Calculations on the gas-phase ligand exchange TiCpCl3 + Zn(C2H5)2 → Ti(C2H5)CpCl2 + Zn(C2H5)Cl with ωB97X-D3(BJ) yield an interatomic distance R(Zn-Cl) of the newly created bond in the second product of 2.11 Å, a Mayer bond order of the second product's new zinc–chlorine bond of 1.02 and a Zn Hirshfeld charge (product 2) of 0.50 e.